DFT results

According to r²SCAN, the (0 0 1) tetragonal TiMgN2 surface (I4_1/amd, No. 141) (N-terminated, with MgTi beneath) has a change in distance of the outermost N atoms from the slab midplane on relaxation of 0.03 Å. According to HSE, the (1 1 -1) monoclinic SmK3As2S8 surface (C2/c, No. 15) (terminated by a half layer of K, with a half layer of K, a half layer of K and 3 S beneath, from the bulk band edges) (remark: 4f levels left out) has an electron affinity of 2.18 eV. According to DD-RSH-CAM, Cl_{i} in K2NiF4-type CdRb2Cl4 has a trap level E_t − E_v (+/0) of 2.73 eV, a trap depth E_c − E_t (+/0) of 4.25 eV, a trap level E_t − E_v (0/-) of 2.78 eV and a trap depth E_c − E_t (0/-) of 4.21 eV. At the r2SCAN+rVV10 with HSE06 band edges level, Fe_{Al} in rhombohedral Al4CdSb4S (R3m, No. 160) (lattice site 3a (0 0 0.39), growth environment most favourable for its incorporation) shows a defect formation energy of the 0 charge state for E_F at the valence band edge of 1.74 eV, a defect formation energy of the -1 charge state for E_F at the valence band edge of 2.32 eV and a defect formation energy of the -2 charge state for E_F at the valence band edge of 3.98 eV. According to r²SCAN, the (10-12) hexagonal CuSrP surface (P6_3/mmc, No. 194) (CuP-terminated, with 2 Sr beneath) has a surface energy of 0.85 J m⁻². According to r2SCAN+rVV10, the (0 0 1) triclinic C2H7GdO8S surface (P-1, No. 2) (H-terminated, with H beneath, from the bulk band edges) has an electron affinity of 2.26 eV. At the r²SCAN level, the (10-11) hexagonal In3CoY8 surface (P6_3mc, No. 186) (Y-terminated, with 2 Y beneath and, on the other side, terminated by 2 In, with 2 Y beneath) shows a mean specific surface energy of 1.17 J m⁻² and a half the trace of the mean surface stress tensor (tensile positive) of 1.1 N/m. At the r²SCAN level, the (0 1 0) mullite-type Ga4Bi2O9 surface (terminated by Bi (out of BiGa), with 2 O, Ga (out of BiGa), O, O, Ga2O, O, O, BiGa, 2 O, 2 O, BiGa and O beneath, from the bulk band edges) shows an electron affinity of 2.82 eV.